crystal & space group & method & remark & result \\
\hline
BaCdAsH & P4/nmm & DFT (r2SCAN) & - & c33 42.77 GPa; c44 29.45 GPa; Poisson's ratio (Voigt–Reuss–Hill average) 0.240; polycrystalline longitudinal elastic wave velocity v_l 3.564 km/s; transverse wave speed c_T in a polycrystalline solid 2.085 km/s; Debye temperature from elastic wave velocities 240.9 K \\
HfSc2Ru3 & P4/mmm & DFT-PBEsol & - & c33 306.4 GPa; c44 61.40 GPa; intraband plasma frequency ω_p (isotropic average) 6.509 eV; bare in-plane plasma frequency ω_p,ab 6.587 eV; ħω_p,c 6.349 eV; direction-averaged resistivity scaling figure of merit (ρ_0λ) 8.289 10⁻¹⁶ Ω m² \\
HfRe3S6Te2 & P3m1 & rVV10 & - & c33 56.89 GPa; c44 11.01 GPa; Poisson's ratio (Voigt–Reuss–Hill average) 0.366 \\
BaZnAl3 & I-4m2 & hybrid DFT (HSE06) & - & c33 95.30 GPa; c44 49.60 GPa; Poisson's ratio (Voigt–Reuss–Hill average) 0.195; polycrystalline longitudinal elastic wave velocity v_l 5.103 km/s; transverse wave speed c_T in a polycrystalline solid 3.140 km/s; Debye temperature from elastic wave velocities 361.9 K \\
CsIn2NbTe4 & I-42m & DFT-PBEsol & - & c33 22.66 GPa; c44 4.15 GPa; ω_max(Γ) of the simulation cell 266.5 cm-1; Poisson's ratio (Voigt–Reuss–Hill average) 0.347; polycrystalline longitudinal elastic wave velocity v_l 2.123 km/s; transverse wave speed c_T in a polycrystalline solid 1.027 km/s \\
Ba2LiAuAs2 & P-6m2 & DFT-PBEsol & - & c33 69.08 GPa; c44 29.68 GPa; Poisson's ratio (Voigt–Reuss–Hill average) 0.236; polycrystalline longitudinal elastic wave velocity v_l 3.720 km/s; transverse wave speed c_T in a polycrystalline solid 2.186 km/s; Debye temperature from elastic wave velocities 242.5 K \\
AgCuFe2O4 & P-6m2 & DFT-PBEsol & doubtful & c33 332.7 GPa \\
Zn2BC2 & I4/mmm & HSE12 & - & c33 428.4 GPa; c44 36.54 GPa; Poisson's ratio (Voigt–Reuss–Hill average) 0.404; polycrystalline longitudinal elastic wave velocity v_l 5.799 km/s; transverse wave speed c_T in a polycrystalline solid 2.324 km/s; Debye temperature from elastic wave velocities 355.9 K \\